We ran r²SCAN on r²SCAN+rVV10 geometries on a surface Ru atom (bonded to O and 9 Ru, and to C and Co of the adsorbate; 1.1 Å below the adsorbate-free surface's top heavy atom; one of 2 alike) beside intact adsorbed CoCp(CO)2 on (0001) face of ruthenium with 25% of its hcp hollows filled by oxygen in a 2×2 superstructure (surface coverage 0.99 nm⁻²) and found that its ground-state Bader charge of Ru is 0.27 e and its Bader atomic charge q(Ru) in the core-hole final state, hole charge counted is -0.05 e.

We ran r2SCAN meta-GGA on an In atom (neighbours O at 2.08, 2.09, 2.12, 2.16 and 2.18 Å; nearest metal Zn at 2.94 Å; 5.31 Å from the defect) at an O vacancy (charge +1; the missing O was bonded to 3 In and 1 Zn; nearest metals In at 1.9 Å, Zn at 2.2 Å, In at 2.5 Å, In at 2.8 Å and In at 2.9 Å) in a-InGaZnO4 at a low density of 5.53 g/cm³ (remark: not checked against measurements; a learned potential made the glass; this method's Ga and In couplings were 30 to 70% too small in two measured radicals; the isotropic part lacks core polarization; this form is never the stable one in HSE06) and found that its ¹¹⁵In isotropic hyperfine coupling constant is 158 MHz, its ¹¹⁵In A-tensor principal value (smallest by absolute value) is 154 MHz, its principal hyperfine parameter Aii of ¹¹⁵In (second largest in magnitude) is 155 MHz and its A_max(¹¹⁵In) (hyperfine principal value of largest magnitude) is 165 MHz.

When a Si atom (bonded to 1 F at 1.61 Å and 3 Si at 2.31 to 2.37 Å; bonded to the added F; 0.9 Å into the Si from the interface) at a Si dangling bond (backed by three Si, a centre of the Pb family) with added F (charge 0; 0.5 Å into the Si from the interface) in a stack of SiO2 on Si(001) (model 3) is calculated with HSE06 ΔSCF (remark: atoms' shifts narrowly missed their lab check; one small model of the interface; the frozen core made Si's shifts 12% too large in test molecules), the Si 2p binding energy shift with respect to the average in the interior of defect-free silicon is 0.99 eV.

We ran ωB97M-V//ωB97X-D3(BJ) on gaseous In(CF3) (name: (trifluoromethyl)indium) and found that its RMS radius of the orbital vacated by vertical ionization is 2.0 Å.

We ran rev-vdW-DF2//r²SCAN+rVV10 on F-doped monolayer MoS2, F substituting for S at 5.7 nm⁻² (in-plane supercell area: 1.40 nm2) (remark: a rebuilt layer, which a real surface needn't reach) and found that its shift of the vacuum level from the unmodified surface, relative to the potential deep in the slab is -0.20 eV.

When the first transition state in the aqueous cleavage of the B-N bond of B(NH2)(OH)-NHB(NH2)2 (a cluster model of boron nitride) by HF with H3O⁺ (3 further explicit waters, etchant at 1 mol/L, its parts already together, associative path; at this point: B-F forms) is calculated with ωB97M-V/SMD//B3LYP-D4, the WBI of the B–N bond to the leaving group is 1.02, the q_IAO(central B) is 0.86 e, the IAO partial charge of the leaving nitrogen atom is -0.83 e and the Wiberg bond index (WBI) for the incipient B–F bond is 0.17.

When the gas-phase dissociative electron attachment e⁻ + AuMe3 → AuMe2 + CH3⁻ is calculated with ωB97M-V//ωB97X-D3(BJ) (remark: not checked against measurements), the minimum energy thermochemically required for the reaction at 0 K is 1.70 eV.

When an O atom (bonded to 3 In; 3.50 Å from the defect) at an O vacancy holding two H (charge +2; as one H on metal and a hydroxyl; the missing O was bonded to 3 In; nearest metals In at 2.1 Å, In at 2.1 Å, In at 2.3 Å, In at 3.4 Å and In at 3.6 Å) in amorphous In-Zn oxide (In:Zn = 5:1) is calculated with r2SCAN meta-GGA (remark: not checked against measurements; a learned potential made the glass; includes a lasting rearrangement of the glass; without the cell's charged background, about 0.2 eV higher per unit of positive charge; with the core hole its sign may differ), the initial-state ΔBE(O 1s) vs. the O mean in the defect-free film is -0.60 eV and the O 1s BE shift (initial state only, same atom, defective minus pristine) is -0.12 eV.

We ran BEEF-vdW on rescaled rev-vdW-DF2 geometries on Ni/Si-terminated NiSi(111) with one Ni atom 0.5 Å below the surface replaced by Cu (indexed with b < a < c) (remark: the same calculation in rev-vdW-DF2 missed its lab check on pure metals) and found that its ΔE for host + Cu(s) → host with Cu replacing one Ni + Ni(s, ferromagnetic) is 0.72 eV and its energy of the impurity at this site relative to the same kind of site 4.0 Å deep (negative means more stable here) is -0.55 eV.

When an O atom (bonded to 1 In, 1 Ga and 1 Zn; 3.58 Å from the defect) at interstitial H (charge -1; as a hydroxyl; nearest metals Ga at 2.3 Å, In at 2.5 Å, Ga at 2.6 Å, In at 2.8 Å and Ga at 2.9 Å) in a-InGaZnO (In:Ga:Zn = 1:2:1) is calculated with HSE06 on r²SCAN geometries (remark: such values missed their lab check; a learned potential made the glass; it may ionize in a larger cell; metals trap two of the electrons, and in HSE06 such forms are almost never as stable as charge +1; includes a lasting rearrangement of the glass), the ¹⁷O C_Q is 4.75 MHz.

When bis(ethylcyclopentadienyl)ruthenium adsorbed on a full inhibitor layer of benzotriazole (bound by benzotriazole + NH2* → C6H4N3* + NH3; 3.4 per nm²) on a-Si3N4 surface bearing 4.3 NH2 groups and 4.3 NH groups per nm² (1.16 nm² periodic slab model) is calculated with r²SCAN+rVV10 (remark: one patch of a glass that a learned potential made; the slab has a lower form), the nearest-neighbor distance from the molecule's Ru to inhibitor H is 3.19 Å, the z(Ru, precursor) − z(top heavy atom, undisturbed layer) is 1.7 Å and the net molecular charge in the adsorbed state (Bader partitioning) is 0.00 e.

We ran HSE06 hybrid DFT on V_O near the m-HfO2(001)/a-SiO2 interface (0.2 Å into the monoclinic HfO2 from interface 1, at a site bonded to 2 Hf + 1 Si) (remark: one site in one model; this method missed its lab check) and found that its isotropic part of the 29Si hyperfine tensor at the atom with the largest spin, charge state +1 is -966.5 MHz.